Computed values

amorphous Ga-Zn oxide (Ga:Zn = 2:1), Ga atom (neighbours O at 1.88, 1.93 and 1.97 Å; H at 1.84 Å; nearest metal Ga at 2.93 Å; 1.84 Å from the defect) with the most spin in its sphere at an O vacancy with one H 3.0 Å away (charge 0; as H on metal; the missing O was bonded to 2 Ga and 2 Zn; the metals nearest to the vacant site are Ga at 1.9 Å, Zn at 2.1 Å, Ga at 2.1 Å, Zn at 3.2 Å and Ga at 3.2 Å); DFT-r2SCAN (remark: a learned potential made the glass; this form is never the stable one in HSE06); Ns↑ − Ns↓ in the atom's PAW sphere 0.118 electrons; p-projected spin density integrated over the atomic PAW sphere 0.104 electrons; d spin density integrated over the atom's PAW sphere 0.005 electrons
fluorinated α-Al2O3(0001), with 15.3 bridging F per nm², then modified (O replaced by 2 F: 0.7 per nm²), recoil ejection of AlF from the surface, kick along the outward normal to the group AlF as a whole with ligands that it shared with its neighbours, which has 2 Al-O, 3 Al-F and 1 F-Al bonds to the surface and whose Al lies 3.50 Å below the highest atom, 1.37 nm² cell at 0 K, one trajectory after a recoil of 13.75 eV, the departing fragment being the kicked atoms with any ligands that hung on them, less any that have broken away; r2SCAN molecular dynamics (remark: may be off, as the trajectory didn't conserve energy well); Δz(t = 7.26 fs) of the outgoing fragment 0.53 Å; Δz(t = 15.51 fs) of the outgoing fragment 1.03 Å; Δz(t = 25.51 fs) of the outgoing fragment 1.53 Å; Δz(t = 38.58 fs) of the outgoing fragment 2.07 Å; Δz(t = 52.34 fs) of the outgoing fragment 2.53 Å; Δz(t = 67.35 fs) of the outgoing fragment 3.03 Å
ZB GaAs, silicon atom occupying a gallium lattice site adjacent to an oxygen atom occupying an arsenic lattice site (SiGa–OAs), charge +1, spin 1/2, about C1 symmetry, nucleus: Ga with 4 As at 2.45 to 2.47 Å, 4.09 Å from the atom with the most spin; DD-PBE0 on HSE06 geometries (remark: this charge is never the stable one; the isotropic part lacks core polarization); gallium-69 contact hyperfine constant 105 MHz; anisotropic part (A∥ − a_iso)/2 of the ⁶⁹Ga hyperfine interaction 4.42 MHz
pristine (001) facet of m-HfO2, surface Hf atom (bonded to 6 O; 0.9 Å below the adsorbate-free surface's top heavy atom) beside reacted BF3 (split into BF2 (on Hf and O) and F (on Hf)), coverage 0.95 per nm²; r2SCAN on r2SCAN+rVV10 geometries (remark: the surface is metastable, as it has a lower form; other products may be lower); ground-state Bader charge of Hf 2.61 e; net Bader charge of the core-ionized hafnium atom, core-hole charge included 2.75 e
C2H5* dissociating to CH3CH* + H* on Al/Cu-terminated η2-CuAl(001) (b < c < a); RPBE//rev-vdW-DF2 (remark: not checked against measurements); reaction energy for separately adsorbed reactants and products 0.64 eV
•Ga≡N3 defect near the interface of SiO2 on polar-face GaN, 0.7 Å into the GaN from interface 1, the Ga face, (0001), of GaN against SiO2, total charge 0, reaction: among the atoms of Ga-H + H′2, a step that breaks Ga-O, Ga-H and H-H and forms Ga-H and H-H; RPBE (remark: one path at one site in one model; the products have a lower arrangement; not checked against measurements); relative energy of the final state (zero = neutral passivated site alone + H2 gas) 0.97 eV
Cl on O's site in amorphous Ga-Zn oxide (Ga:Zn = 1:1), charge +1, as a chloride ion, with Cl bonded to Ga at 2.25 Å, Zn at 2.38 Å; DFT-r2SCAN (remark: a learned potential made the glass); maximum harmonic wavenumber ν̃_max of the defect atoms, host held fixed 301 1/cm; Bader charge on that Cl atom -0.63 e
the aqueous conversion of [Ag(C2H4NO2)2]⁻ (distorted T-shaped, singlet, ligand bound by 2 amine N and 1 carboxyl O) to [Ag(C2H4NO2)2]⁻ (seesaw, singlet, ligand bound by 2 amine N and 2 carboxyl O), ligand, in any protonation state: glycinate; LC-ωPBE-D3(BJ)/SMD//B3LYP-D4 with no outer waters (remark: not checked against measurements); change in standard Gibbs free energy at 25 °C 1.8 kJ mol⁻¹
a-GaZnO (Ga:Zn = 1:5), Zn atom (bonded to 4 O; 3.93 Å from the defect) at interstitial H (charge -1; as a hydroxyl; nearest metals Zn at 2.4 Å, Zn at 2.5 Å, Zn at 2.5 Å, Zn at 2.6 Å and Ga at 2.8 Å); DFT-r2SCAN (remark: such values missed their lab check; a learned potential made the glass; metals trap two of the electrons, and in HSE06 such forms are almost never as stable as charge +1; includes a lasting rearrangement of the glass); ⁶⁷Zn NMR quadrupolar coupling parameter C_Q -13.7 MHz; ηQ 0.37
P63mc phase of AlN incorporating 1.3×10²¹ P atoms per cm³ in place of 2.78% of its N atoms, periodic array of neutral dopants, at the undoped r2SCAN lattice, no spin-orbit coupling; LAK on r2SCAN geometries (remark: not checked against measurements; the valence band edge is ill-defined); energy of the lowest VBM-derived level in the doped crystal relative to the undoped VBM -0.228 eV; SW of the lowest VBM sublevel 63 %; change in energy with doping of the next-to-lowest level arising from valence band edge splitting 0.497 eV; SW of the 2nd-lowest VBM sublevel 34 %
SiC (space group #186), F_i at the 30° Si-core Shockley partial in the basal plane, 4H polytype, Burgers vector 1/3⟨1-100⟩, line along ⟨11-20⟩, glide plane (0001), core structure: glide set, with its core atoms paired along the line, one defect per 12.3 Å of line; DFT-r2SCAN (remark: this method missed its lab check in Si); Eb to the dislocation (Eb > 0 attractive), EF − E_VBM = 0.44 eV 3.62 eV; Eb to the dislocation (Eb > 0 attractive), EF − E_VBM = 2.44 eV 0.81 eV
tetragonal SrTiO3 (space group I4/mcm), Co on Ti's site, charge 0, spin 1/2, about C1 symmetry, nucleus: Ti with 6 O at 1.89 to 2.04 Å, 3.89 Å from the atom with the most spin; r2SCAN on HSE06 geometries (remark: hardly checked against measurements for such a metal; some of the distortion may be the host's own; in a test radical the isotropic part was over 25% off the all-electron value); isotropic hyperfine parameter a for ⁴⁷Ti 1.29 MHz; axial component of the ⁴⁷Ti hyperfine tensor, (A∥ − a_iso)/2 0.31 MHz
α-Ga2O3 (R-3c) with Hf on 3.12% of the Ga sites (1.3×10²¹ cm⁻³), periodic array of neutral dopants, at the undoped r2SCAN lattice, no spin-orbit coupling; HSE06 on r2SCAN geometries (remark: this method missed its lab check); computed change in Eg on adding as many electrons to the undoped host in jellium -0.138 eV; optical effective mass of the undoped host with the same number of electrons added in a jellium background 0.411 m_e; unscreened plasma energy ħω_p of the undoped host at the same electron density in jellium 2.08 eV
MgZn7Se8 (space group F-43m), Nb on Mg's site, an ordered alloy; DFT-HSE06 (remark: less sure for a partly filled d or f shell; the host's gap may be too narrow); trap level Et − Ev (2+/+) 0.56 eV; trap depth Ec − Et (2+/+) 1.94 eV; trap level Et − Ev (+/0) 2.39 eV; trap depth Ec − Et (+/0) 0.11 eV
bare Ge(001)-2×1, band of the Ge-B stretch of BH2 bonded to two Ge (mixed with the skeletal bend at GeH bonded to B and two Ge; the higher in wavenumber of 2 such; one mode per cell) at the reacting site after the step BH3(g) → BH2* + H* (at the two atoms of one dimer (bare Ge and bare Ge)), 2.6 nm² cell; DFT-PBEsol (remark: other bonds also changed, which the equation doesn't show; the product may have lower forms); average length of the stretching bonds 1.993 Å
P substituting for Si near the interface between Si4O5N2 and Si(001), 1.6 Å into the amorphous Si4O5N2 from interface 2, at a site bonded to 1 N + 3 O; HISS (remark: one site in one model; one charge is only metastable; includes a wider rearrangement of the stack; the same calculation in HSE06 missed its lab check); Et − Ev (+1/0), Si 1.81 eV; Et − Ev (+1/-1), Si 1.78 eV; Et − Ev (0/-1), Si 1.74 eV
monoclinic Ga2O3, oxygen vacancy adjacent to a nitrogen atom occupying an oxygen lattice site (VO–NO), on the O site with 3 Ga neighbours at a mean 1.91 Å and the O site with 4 Ga neighbours at a mean 2.01 Å, net spin 1 μB at charge 0 and 0 μB at charge -1, in a metastable form at charge -1; DD-r2SCAN (remark: one charge is never the lowest (negative U); such barriers missed their lab check, and real ones can be far lower); classical electron capture barrier at charge 0 from the configuration coordinate diagram 0.01 eV; non-radiative electron-capture barrier by Marcus theory, starting from charge state 0 0.00 eV
O at a Σ17(530)[001] STGB of bcc W, one solute atom per 0.88 nm²; DFT-PBEsol (remark: only its sign in r2SCAN was checked against measurements); Rice-Wang embrittlement energy per solute atom, signed negative for embrittlers and positive for cohesion enhancers, solute at its lowest-energy site on either fracture surface -2.72 eV
gas-phase dissociative electron attachment e⁻ + MoCl2(NCMe)2 → MoCl(NCMe)2⁻ + Cl, NCMe: acetonitrile; ωB97M-V//ωB97X-D3(BJ) (remark: not checked against measurements); thermochemical threshold Eth(0 K) 1.81 eV
P-doped Ir(111)/bilayer graphene coincidence interface, one solute atom per 0.83 nm², matched at 13:16 surface cells, rotated by 13.9°, graphene strained by -0.5% and -0.5%; rev-vdW-DF2 (remark: not checked against measurements; an idealized interface, with no sites tried inside the graphene); solute binding energy at the most stable site relative to a substitutional site in bulk Ir, negative if bound -2.25 eV
AlN(10-10), with one NH2 on each top Al and one H on each top N, band of the rock of NH2 bonded to Al and Hf (one mode per cell) at the reacting site after the step N-H* + HfCl4 → N-HfCl3* + HCl, 0.9 nm² cell; rev-vdW-DF2 (remark: the product may have lower forms; less sure, as it couples to atoms that were held); harmonic wavenumber 577 1/cm
fluorine incorporated in place of oxygen in an amorphous oxide of In, Ga and Zn in the atomic ratio 2:1:2, at an O site originally bonded to Ga at 1.90 Å, In at 2.04 Å, In at 2.11 Å, Fermi level at the conduction band minimum, against ½F2 and ½O2; HSE06 (relaxed in HSE06) (remark: a learned potential made the glass; not checked against measurements; one site in one model); E_f (q = +1) -1.57 eV
gas-phase negative ion formation via e⁻ + Ge(GeH3)Cl3 → Ge(GeH3)Cl2 + Cl⁻; CCSD(T)//ωB97X-D3(BJ) (remark: not checked against measurements); thermochemical threshold Eth(0 K) 0.37 eV
short-circuited RuAl(110)/wurtzite ZnO(0001)/RuAl(110) capacitor, 8 cation planes thick, CsCl-type RuAl strained to fit the film, abrupt single-domain model, planes counted from the interface that the polarization points away from; r2SCAN+rVV10 (remark: not checked against measurements; the electrode is strained by up to 6.2%; an electrode reconstructed); avg. cation Bader charge, cation plane no. 1 1.22 e; avg. cation Bader charge, cation plane no. 2 1.26 e; avg. cation Bader charge, cation plane no. 3 1.26 e; avg. cation Bader charge, cation plane no. 4 1.27 e; avg. cation Bader charge, cation plane no. 5 1.27 e; avg. cation Bader charge, cation plane no. 6 1.26 e
amorphous SiO2 with an amorphous HfO2 overlayer, O atom (bonded to 3 Hf at 2.05 to 2.11 Å; 2.5 Å from the defect's centre; 2.1 Å into the amorphous HfO2 from the interface) at an O vacancy with added H (charge -1; 1.6 Å into the amorphous HfO2 from the interface) in a stack; HSE06 ΔSCF (remark: atoms' shifts narrowly missed their lab check; one small model of the interface; includes a wider rearrangement of the stack; atoms move off their sites); O 1s BE shift vs. the same atom without the defect -0.56 eV
reaction IrO(EtCp)* → Ir(EtCp)* + O* on Ir(100); harmonic transition-state theory on RPBE//rev-vdW-DF2 (remark: an adsorbate's ring lies on the surface, and has nearly left its metal); lg(k_fwd/s⁻¹) at 200 °C 4.3; lg(k_fwd/s⁻¹) at 300 °C 5.8; lg(k_fwd/s⁻¹) at 400 °C 6.8
hexagonal La2O3 (space group #164), iridium atom occupying a lanthanum lattice site (IrLa); DFT-r2SCAN; Ir–O nearest-neighbour bond length for charge +1 1.89 Å; off-center displacement of Ir (charge state +1) 0.99 Å; Ir–O nearest-neighbour bond length for charge 0 1.89 Å; off-center displacement of Ir (charge state 0) 1.07 Å; Ir–O nearest-neighbour bond length for charge -1 1.98 Å; off-center displacement of Ir (charge state -1) 1.18 Å
reaction Co(acac)2* → Co(acac)* + acac* on Si-terminated CoSi2(111) precovered with 6.1 Co per nm², 1.49 nm² cell, acac: acetylacetonate; harmonic transition-state theory on RPBE//rev-vdW-DF2 (remark: the barrier may be too high, as the path starts above the reactants' lowest state; may be too fast, as any rise to the separated fragments isn't counted); lg(k_fwd/s⁻¹) at 200 °C 7.9; lg(k_fwd/s⁻¹) at 300 °C 9.0; lg(k_fwd/s⁻¹) at 400 °C 9.8; log10 of the reactive sticking coefficient at 300 °C -8.8
hydroxylated m-ZrO2(-111) slab with 4.5 bridge-bonded OH per nm² of surface, C atom (in C9H17N2O3Zr; bonded to H, 2 C and Zr; one of 5 alike) of the adsorbed product of the step O-Zr(C5H5)(NMe2)2* + O3 → O-Zr(C5H5)(NMe2)(NMeCH2-OOOH)* (earlier: ZrCp(NMe2)3 binds at O-H and loses NMe2 as HNMe2), coverage 0.75 per nm²; r2SCAN+rVV10 (remark: the product may have lower forms); carbon–hydrogen bond length 1.08 Å; min. C-C bond distance 1.41 Å; length of the longest carbon–carbon bond 1.42 Å; carbon–zirconium bond length 2.59 Å; vertical distance above the highest heavy atom of the adsorbate-free surface 3.2 Å
ZrN (space group #225), unsupported 3.04-nm-thick nanosheet with (111) faces, made, 23 atomic layers, both faces Zr-terminated; PBEsol on rescaled r2SCAN geometries (remark: not checked against measurements); energy ΔE above the bulk crystal at T = 0 K with Zr metal as the reservoir for atoms in excess of stoichiometry 0.092 eV/atom; excess energy normalised by nominal surface area (T = 0 K, extra atoms referred to zirconium metal) 1.90 J m-2
AlClF* → AlF* + Cl* on the Al-terminated Ni2Al3(10-11) surface; r2SCAN+rVV10//rev-vdW-DF2 (remark: the same calculation in rev-vdW-DF2 missed its lab check); energy barrier for the surface reaction from the adsorbed initial state 0.27 eV
clean Pt(111), Cl atom (in AlCl2; bonded to Al) of the adsorbed product of the step AlCl3 → AlCl2* + Cl*, coverage 0.94 per nm²; PBEsol ΔSCF on r2SCAN+rVV10 geometries (remark: its lab check passed, but had no case like this; the program warned about the relaxation's electronic state; the product may have lower forms); EB(Cl 2p3/2) (EF = 0, calibrated to one experimental line) 198.21 eV